Calculated properties

Q: What does HISS give for a neutral vacancy on the Ag sublattice (V_Ag) in AgCu2 [I4/mmm, tetragonal] (27-atom supercell)?
A: The DOS within ~0.4 eV of EF is 0.221 states/eV per atom.

Q: What does PET-MAD-S 1.6 (machine-learned potential) give for Ca4MgCdP2As2 [Cm]?
A: The bulk modulus B is 49 GPa.

Q: What does r²SCAN+D3(BJ) give for YZn2Al2 [I4/mmm, tetragonal]?
A: The DOS within ~0.4 eV of EF is 0.256 states/eV per atom.

Q: What does HSE06 give for La2PSe [C2/c, monoclinic]?
A: The calculated E_gap is 0.00 eV.